Calculated properties

According to DFT (r2SCAN), tetragonal ZnBeTe₂ (space group P4̄m2, No. 115) has a V/N of 26 Å^3/atom.

According to r2SCAN+U, triclinic Li₃MnF₆ (space group P1, No. 1) (remark: the magnetic order is undecided) has a maximum local magnetic moment of 3.29 Bohr magnetons, a volume magnetization μ0M of 0.47 T and a lowest energy among non-FM spin configurations, referenced to FM of 0.0 meV per magnetic atom.

According to DFT (r2SCAN), the (110) surface plane of cubic Ca₄Ta₆O₁₉ (space group I23, No. 197) has a γ_surf of 1.0 J/m^2.

At the AMSET without the carriers' screening of phonons (r2SCAN's bands fitted to HSE06's, with spin-orbit coupling) level, tetragonal Ag₂CdSiTe₄ (space group I4̄2m, No. 121) (temperature: 300, bands: hse06, carriers: holes, doping: 19) shows an AMSET thermopower at 300 K for 10¹⁹ cm⁻³ hole doping of 220 uV/K, an AMSET power factor S²σ at optimal hole doping at 300 K of 9.2 μW/(cm K²), a peak thermoelectric power factor (PF) for holes along the most favorable axis calculated with AMSET at 300 K of 9.7 μW/(cm K²), a p-type power factor anisotropy at 300 K (AMSET, best-axis peak over worst-axis value at the same doping) of 1.1 and a p-type zT_max at 300 K for an assumed κ_lat of 0.19.